[r2SCAN+rVV10] MnNiSi [P-62m] (remark: the magnetic order is undecided): net spin moment = 1.09 μ_B/atom; vs experiment: MnNiSi (phase not stated): saturation moment per atom = 0.837 μB (4.2 K, at 21.6 kOe)
[r2SCAN+D4] (C4H8O2)(Br2)2 [C2/m]: net spin moment = 0.00 μ_B/atom
[HSE06] CaO2Pt [C2/m]: cell volume per atom = 13.3 Å³/atom
[r2SCAN] Co4GaMn [P3m1]: cell volume per atom = 11.6 Å³/atom
[r2SCAN] LiAsSe2 [R-3]: ΔEf = -0.63 eV/atom
[r2SCAN] LiNi2Sn [Fm-3m]: crystallographic density Dx = 7.69 g/cm^3, energy above the lowest-energy combination of other phases = 13 meV atom⁻¹, crystal binding energy relative to isolated atoms = 3.76 eV/atom, DOS at EF = 0.57 per eV per atom
[HSE06] silver aluminum selenide [P3m1]: ΔEf = -0.68 eV/atom
[r2SCAN+rVV10] Nb3S2Ta [P4mm]: crystallographic density Dx = 8.52 g/cm^3, energy above the lowest-energy combination of other phases = 16 meV atom⁻¹, crystal binding energy relative to isolated atoms = 6.59 eV/atom, DOS at EF = 0.61 per eV per atom
[a learned potential, which relaxed it where DFT didn't] Cu2InRbSe3 [P42/mmc]: average atomic volume at the MLIP-relaxed geometry = 25.34 Å³/atom, formation energy of the structure optimised solely with a machine-learnt potential = -0.584 eV/atom, ML-potential energy above competing phases at the potential's own optimised structure = 143 meV atom⁻¹
[r2SCAN+rVV10] iron(III) iodide [C2/m]: crystallographic density Dx = 5.22 g/cm^3, crystal binding energy relative to isolated atoms = 2.61 eV/atom
[PBEsol against the same mixture] InLi [Fd-3m], compare: mixture: ΔE vs. competing-phase mixture (PBEsol) = 9 meV atom⁻¹
[r2SCAN] Nb7O12 [R-3]: crystallographic density Dx = 5.70 g/cm^3, energy above the lowest-energy combination of other phases = 148 meV atom⁻¹, crystal binding energy relative to isolated atoms = 6.70 eV/atom, DOS at EF = 0.21 per eV per atom